Within HSE06+D3(BJ), BrI [Cmcm] (relaxed from Cmc2_1) (remark: doubtful: it includes the strain energy of another functional's geometry) is found to have an energy relative to the Cmcm structure of 0.23 meV/atom.